Q: What does HSE06 give for oxygen interstitial (O_i) in amorphous Ga-Zn oxide with Ga:Zn = 5:1 (at a site where it rests at charge 0 as a peroxide ion, with O bonded to Ga at 1.90 Å, Ga at 2.23 Å, Zn at 2.36 Å, and O bonded to Ga at 1.96 Å, Ga at 2.08 Å) (remark: a learned potential made the glass; not checked against measurements, and a related check on crystals missed; a single hole may be bound too weakly; one site in one model)?
A: The transition level below conduction band (0/-1) is 1.46 eV, the transition level below conduction band (-1/-2) is 2.18 eV, the transition level above valence band (0/-1) is 2.17 eV and the transition level above valence band (-1/-2) is 1.45 eV.

Task: estimate the r2SCAN result for an O₂_i molecule in a-In-Ga-Zn-O at an In:Ga:Zn atomic ratio of 1:2:1 (cavity-adjacent position occupied in the 0 charge state by spin-triplet O₂, with a 2.46 Å Zn–O bond and the second O uncoordinated by metal) (remark: a learned potential made the glass; not checked against measurements, and a related check on crystals missed; one site in one model).
Answer: transition level below conduction band (0/-2) 0.34 eV, transition level below conduction band (0/-1) 0.29 eV and transition level below conduction band (-1/-2) 0.40 eV

Task: estimate the r2SCAN result for a peroxide center from intrinsic hole trapping (q = +2) in amorphous indium-gallium-zinc oxide with a metal atom ratio of 1:4:1 (on atoms near (within a few Å of) an O site of the highest valence state, which started with one Ga bond of 1.86 Å and Zn bonds of 2.01, 2.03 and 2.19 Å) (remark: a learned potential made the glass; not checked against measurements, and a related check on crystals missed; one site in one model; the holes would rather be in the valence band).
Answer: transition level below conduction band (+2/0) 1.84 eV and transition level above valence band (+2/0) -0.01 eV

Task: estimate the r2SCAN result for a-In-Ga-Zn-O (In:Ga:Zn = 1:3:6) containing an O_i defect (at a site where it rests at charge 0 as a peroxide ion, with O bonded to Ga at 2.25 Å, In at 2.27 Å, and O bonded to Ga at 1.92 Å, Zn at 2.03 Å, Zn at 2.27 Å) (remark: a learned potential made the glass; not checked against measurements, and a related check on crystals missed; a single hole may be bound too weakly; one site in one model).
Answer: transition level below conduction band (0/-1) 0.68 eV, transition level below conduction band (-1/-2) 0.70 eV, transition level above valence band (0/-1) 0.77 eV and transition level above valence band (-1/-2) 0.75 eV